Formula & Space group & Theory & Remark & ΔH$_{mix}$ relative to Cr$_{2}$B (I4/mcm) and V$_{2}$B (I4/mcm) [meV per atom] \\
\hline
V3CrB2 & Fmm2 & PBEsol & doubtful: the cell and its end members may not have kept one structure & -3.639 \\